First-principles data

Calculations on a neutral Al vacancy in Ga2Al4O9 (P-3c1) (site 4d at 1/3 2/3 0.31, Al-rich) with r2SCAN yield a formation energy of 12.93 eV.
With r2SCAN+rVV10, we obtain for a neutral vacant Be site in tetragonal Ag2BeSiTe4 (I-4, no. 82) (μ_Be at the Be-rich limit) a formation energy of 1.45 eV.
With r2SCAN+rVV10, we obtain for a neutral Se vacancy in TiSe5 (Cmcm) (site 8f at 0 0.43 0.65, Se-rich) a formation energy of 0.76 eV.
Calculations on a neutral vacant Sr site in hexagonal Sr3MnN3 (P63/m, no. 176) (μ_Sr at the Sr-rich limit) with r2SCAN yield a formation energy of 2.31 eV.